crystalline silicon (Fd-3m) doped to 1.5×10²¹ cm⁻³ with substitutional cadmium (3.12 atomic percent), neutral impurities periodically arranged on sites of -43m symmetry, cell dimensions from r2SCAN for the undoped crystal; DFT (r2SCAN) (remark: not checked against measurements); mean nearest-neighbor distance of Cd 2.520 Å; displacement of Cd from the lattice site 0.00 Å; mean nearest-neighbor distance of the replaced atom in the undoped host 2.357 Å